First-principles data

compound; space group; functional; 4d-projected local density of states at the Fermi level per eV per strontium atom; 4d-projected local density of states at the Fermi level per eV per rhodium atom; 3d-projected local density of states at the Fermi level per eV per copper atom; 5s-projected local density of states at the Fermi level per eV per tin atom; 5p-projected local density of states at the Fermi level per eV per tin atom
Sr2Rh4CuSn3; P-4m2, no. 115; r²SCAN; 0.33; 0.41; 0.19; 0.048; 0.37